According to rev-vdW-DF2, the elementary step CCHCO* + * → CHC* + CO* on Ru(10-15) (remark: not checked against measurements) has a reaction energy (each species adsorbed separately) of -1.08 eV.
According to rev-vdW-DF2//r²SCAN+rVV10, the reaction [C2H3O2]* + MoOF4 → F* + [C2H3O2]MoOF3* at a full inhibitor layer of acetic acid (bound by AcOH + OH* → C2H3O2* + H2O; 5.4 per nm²), less one molecule per cell, on a-Al2O3 with a surface OH coverage of 7.2 per nm² (1.11 nm² cell) (remark: not checked against measurements; in the adsorbed product the ligand only bridges to the surface; one patch of a glass that a learned potential made; the reference layer relaxed to a lower form; the slab has a lower form) has a reaction energy (from the separated reactants to the adsorbed products) of -0.56 eV.
According to RPBE//r²SCAN+rVV10, the reaction In(CH3)3(g) → In(CH3)2* + CH3* (dissociative adsorption; In(CH3)2 goes to the N rest atom and CH3 to the Al adatom) at an adatom and the nearest rest atom (bare Al and bare N) on clean AlN(000-1)-(2×2) surface with Al adatoms (1.00 nm² cell) (remark: not checked against measurements) has a reaction energy (from the separated reactants to the product, at the best site found) of -1.60 eV.
According to optB88-vdW//rev-vdW-DF2, the reaction Ti(N(CH3)2)2(C2H5)Cl* + H* → Ti(N(CH3)2)2Cl* + C2H6* on Al-terminated Al3Ti(110) (remark: this method puts whole depositions too far uphill) has a reaction energy (each species adsorbed separately) of -0.77 eV.